rev-vdW-DF2 on r2SCAN+rVV10 geometries run on hydrogen-containing amorphous carbon (36 at.% H, cell formula C96H54), one triplet O2 molecule, one simulation cell's bottleneck, ring of 26 C atoms, centered 1.43 Å from the closest atom of the pristine glass, closest contact O···H = 1.70 Å (remark: not checked against measurements; the glass is a bond-switching model; the search can miss sites where the gas takes an electron or reacts; another electronic state may be lower) finished: barrier to diffusion (highest point of the easiest path through the glass, relative to the lowest site) = 2.01 eV
r2SCAN run on corundum-type Ga2O3, arsenic atom occupying a gallium lattice site, uncharged finished: distance from As to O (the 3 nearest O) = 2.06 Å, stretching force constant between As and O (the 3 nearest O) = 1.4 eV/Å², distance from As to O (the 4th to 6th nearest O) = 2.17 Å, stretching force constant between As and O (the 4th to 6th nearest O) = 0.4 eV/Å²
r2SCAN+rVV10//rev-vdW-DF2 run on CHNH adsorbed on Al-terminated Al3Ta(110) (remark: the same calculation in rev-vdW-DF2 missed its lab check) finished: formation energy (against CH4(g), NH3(g) and H2(g)) = 1.69 eV
r2SCAN on r2SCAN+rVV10 geometries run on gaseous 4-methylamino-3-penten-2-one (Hacnac), C atom (bonded to H and 2 C), gas phase, single molecule finished: Bader charge of C (ground state) = 0.00 e, Bader charge of C (with the core hole, counting its charge) = -1.25 e
ωB97M-V//ωB97X-D3(BJ) run on gas-phase dissociation FeCpH(CO)⁺ (rearranged) → FeH(CO)⁺ + Cp (remark: not checked against measurements) finished: dissociation energy at 0 K = 3.88 eV
r2SCAN run on low-density amorphous InGaZnO4 (4.75 g/cm³), In atom (bonded to 5 O at 2.05 to 2.39 Å), quenched structure 7, no defects (remark: such values missed their lab check, which had only other elements; a learned potential made the glass) finished: quadrupole coupling C_Q of ¹¹⁵In = -162 MHz, field-gradient asymmetry η = 0.29
r2SCAN + T-matrix and Boltzmann transport run on zinc-blende BP in F-43m, W on B's site, charge +1, 2 unpaired electrons, no free-carrier scattering, 1e20 defects/cm³ (remark: this method missed its lab check on dopants that give free carriers; leaves out scattering by the defect's spin or reorientation) finished: mean phonon-defect scattering rate (1.5 THz) = 2.2 ns⁻¹, mean phonon-defect scattering rate (2 THz) = 15 ns⁻¹, mean phonon-defect scattering rate (3 THz) = 880 ns⁻¹, mean phonon-defect scattering rate (4 THz) = 64 ns⁻¹, mean phonon-defect scattering rate (6 THz) = 100 ns⁻¹, mean phonon-defect scattering rate (8 THz) = 170 ns⁻¹
RPBE on r2SCAN+rVV10 geometries run on one Pt atom on free-standing monolayer 1H-WSe2 with two neighbouring Se vacancies in the upper face (remark: not checked against measurements; the path crosses beside the opening) finished: barrier to pass through the sheet from where it lands (from above) = 4.24 eV, barrier to pass through the sheet from where it lands (from below) = 1.32 eV